Computed values

Within a mean-field microkinetic model on RPBE//rev-vdW-DF2 (worse than guessing on published processes), thermal-mode ALD Mo on Mo(111) (precursor: Mo(C$_6$H$_6$)$_2$, co-reactant: H$_2$O) (doses: 10 Pa for 2 s then 100 Pa for 10 s, with 5 s purges) (remark: this model missed its lab check; the model has no sink for the precursor's carbon, so any that stays limits growth; saturation is unsure, as dense layers rebuild the surface; no growth of Mo, with solid Mo4O11 favoured; that may be false, as this functional puts deposition too far uphill) is found to have a net Mo growth per cycle (200 °C) of 0.00 atoms/nm², a net Mo growth per cycle (300 °C) of 0.00 atoms/nm² and a net Mo growth per cycle (400 °C) of 0.00 atoms/nm². thermal ALD of Mo$_5$Si$_3$ on Si-terminated Mo$_5$Si$_3$(110) using MoF$_6$ and then SiH$_2$Cl$_2$ (doses: 10 Pa for 2 s then 100 Pa for 10 s, with 5 s purges) was studied in a mean-field microkinetic model on RPBE//rev-vdW-DF2 (worse than guessing on published processes) (remark: this model missed its lab check; some by-products' volatility is assumed; saturation is unsure, as dense layers rebuild the surface; no growth of Mo5Si3, with solid MoCl2 favoured; that may be false, as this functional puts deposition too far uphill), where its net Mo growth per cycle (100 °C) equals 0.00 atoms/nm² and its net Si growth per cycle (100 °C) equals 0.00 atoms/nm².